an isolated pair of neutral Ni and Y atoms, lowest electronic state found, positive if the Y end is positive
functional: scalar-relativistic r2SCAN
permanent dipole moment (PDM) at R = 1.2 Å: 4.16 D
permanent dipole moment (PDM) at R = 1.3 Å: 3.94 D
permanent dipole moment (PDM) at R = 1.4 Å: 3.86 D
permanent dipole moment (PDM) at R = 1.5 Å: 1.60 D
permanent dipole moment (PDM) at R = 1.6 Å: 1.66 D
permanent dipole moment (PDM) at R = 1.8 Å: 1.78 D